crystal; symmetry; theory; result
Sr3Ta4O12; Im-3, #204; r2SCAN; lattice constant a 7.986 Å
Sr2AuGa4Ge3; P-4m2, #115; r2SCAN; "lattice constant a 4.624 Å; lattice constant c 10.16 Å"